Sr3CaAg4 (space group P4/mmm), neutral Sr vacancy (site 1 of 3), 32-atom cell by DFT (PBEsol) => density of states within about 0.4 eV of the Fermi level 0.679 states/eV per atom
Au8Sn2SiGeSb4 (space group C2/m, No. 12) by DFT (PBEsol) => density of states within about 0.4 eV of the Fermi level 0.415 states/eV per atom, highest zone-centre vibration of the computed cell 226.8 cm⁻¹
Sr-Pt-Cu-Ga compound SrPtCuGa2 (space group P4/nmm, No. 129), Zn_{Ga} (5-fold site), dopant: Zn, 6.25% by TM => density of states within about 0.4 eV of the Fermi level 0.470 states/eV per atom
palladium phosphide Pd2P (space group P31m, No. 157), Zn_{Pd} (11-fold site), 1 out of 18 by EV93 => density of states within about 0.4 eV of the Fermi level 0.512 states/eV per atom
Ca3NTe (space group Pm-3m, No. 221), neutral V_{Ca}, calculated in a cell of 40 atoms by DFT (r2SCAN) => density of states within about 0.4 eV of the Fermi level 0.303 states/eV per atom
Mg13Ag2 (space group P-1), Cd substituting for Ag, 1 in 6 by DFT (r2SCAN) => density of states within about 0.4 eV of the Fermi level 0.334 states/eV per atom
ordered In0.5Ga0.5As (space group R-3m, No. 166) by DFT (r2SCAN) => density of states within about 0.4 eV of the Fermi level 0.478 states/eV per atom
barium lanthanum iron oxide Ba3LaFe2O9 (space group P-3m1, No. 164) by WC => density of states within about 0.4 eV of the Fermi level 0.296 states/eV per atom, spin polarisation near the Fermi level -60.00 %, largest spin moment on one atom 2.045 μB
Ir (iridium) by BLYP => density of states within about 0.4 eV of the Fermi level 0.947 states/eV per atom
Ti-V-Fe compound Ti2V3Fe (space group R-3m, No. 166) by hybrid DFT (HSE06) => density of states within about 0.4 eV of the Fermi level 0.657 states/eV per atom
Ca-Mg-Au compound CaMg2Au2 (space group P2/m, No. 10), Pd_{Au}, 1 out of 12 by DFT (PBEsol) => density of states within about 0.4 eV of the Fermi level 0.451 states/eV per atom
Sr-Sc-Pt-Zn compound Sr2ScPt4Zn3 (space group C222, No. 21), Cu_{Zn} (5-fold site), 1 out of 9 by r²SCAN+D3(BJ) => density of states within about 0.4 eV of the Fermi level 0.414 states/eV per atom